First-principles data

- MgZn3SSe3 (Cm), Au substituting for Mg, 1 in 4: r2SCAN (remark: doubtful) total magnetization of the cell 0.335 μB, largest single-site spin moment (m_max) 0.085 μB
- trigonal Cd2 S2 Te1 Zn1 (P3m1, No. 156): HSE03 calculated largest eigenvalue gap in the neighborhood of the Fermi level 1.074 eV, calculated energy gap between occupied and unoccupied states 1.074 eV